Crystal & Case & Theory & Remark & Energy of reactive adsorption from the gas phase, negative for exothermic adsorption [eV] \\
\hline
OH adsorbed on α-cristobalite SiO2(101) with 4.9 Si-CH3 per nm² & coverage 0.61 per nm², reacted: its O on 1 Si, CH3 came loose from the slab, and in the surface 1 Si-C bond opened & HSE06-D3//r²SCAN+rVV10 & not checked against measurements; other products may be lower & -1.91 \\
AlEt3 adsorbed on Si(100)-(2×1), with one Cl on each dimer atom & coverage 0.85 per nm², reacted: split into AlC4H10Cl (with Cl from the surface, unbound) and C2H5 (on Si), 1 Al-C bond opened & r²SCAN+rVV10 & not checked against measurements; counts from the monomer, though the vapour can be largely dimers; other products may be lower & -1.70 \\
F2 over Mo(110) half covered by a (2×1) O adlayer in threefold hollows & coverage 0.89 per nm², reacted: split into 2 × F (on Mo), 1 F-F bond opened & rev-vdW-DF2 & not checked against measurements & -7.61 \\
SiHCl3 adsorbed on the fluorinated wurtzite ZnO(10-10) surface with a surface F density of 11.9 nm⁻² & coverage 0.75 per nm², reacted: split into SiHCl2 (on O) and Cl (on Zn), 1 Si-Cl bond opened & ωB97M-V//r²SCAN+rVV10 & not checked against measurements; the surface is metastable, as it has a lower form; other products may be lower & -1.81 \\
Hf(NMe2)4 adsorbed on hydroxylated monoclinic HfO2(001), with 7.6 bridging OH per nm² & coverage 0.95 per nm², reacted: HfC8H25N4 (with H from the surface, on Hf and O) & RPBE-D3//r²SCAN+rVV10 & not checked against measurements; other products may be lower & -2.46 \\
AlMe2(OiPr) adsorbed on Si0.5Ge0.5(100), with OH on each dimer's Si and H on its Ge, on alternate sides of the row & coverage 0.82 per nm², reacted: AlC5H14O2 (with OH from the surface, on Si) & r²SCAN+rVV10 & not checked against measurements; one random arrangement of the alloy; counts from the monomer, though the vapour can be largely dimers; other products may be lower & -1.58 \\
AlMe3 adsorbed on bare β-Si3N4(10-10) & coverage 0.76 per nm², reacted: split into AlCH3 (on N) and 2 × CH3 (on Si), 2 Al-C bonds opened & HSE06-D3//r²SCAN+rVV10 & not checked against measurements; counts from the monomer, though the vapour can be largely dimers & -8.54 \\
TiCl4 adsorbed on bare rutile TiO2(110) & coverage 0.87 per nm², reacted: split into TiCl2 (on O) and 2 × Cl (on Ti), 2 Ti-Cl bonds opened & HSE06-D3//r²SCAN+rVV10 & not checked against measurements; depends on the slab's thickness; other products may be lower & -2.43 \\
SiHMe3 adsorbed on bare Pt(111) & coverage 0.94 per nm², reacted: split into SiC3H9 (on Pt) and H (on Pt), 1 Si-H bond opened & vdW-DF2 & the same calculation in r2SCAN+rVV10 missed its lab check; other products may be lower & -1.31 \\
AlMe2(OiPr) adsorbed on bare Ta(110) & coverage 0.81 per nm², reacted: split into AlC5H12O (on Ta) and H (on Ta), 1 C-H bond opened & vdW-DF2 & the same calculation in r2SCAN+rVV10 missed its lab check; counts from the monomer, though the vapour can be largely dimers; other products may be lower & -2.58 \\
HCl on hydroxylated α-Al2O3(0001) with 15.3 bridging OH per nm² & coverage 0.73 per nm², reacted: split into Cl (unbound) and H (on O), 1 Cl-H bond opened & ωB97M-V//r²SCAN+rVV10 & not checked against measurements; other products may be lower & -0.92 \\
methanol adsorbed on clean AlN(10-10) & coverage 1.08 per nm², reacted: split into CH3O (on Al) and H (on N), 1 O-H bond opened & ωB97M-V//r²SCAN+rVV10 & not checked against measurements; other products may be lower & -3.12 \\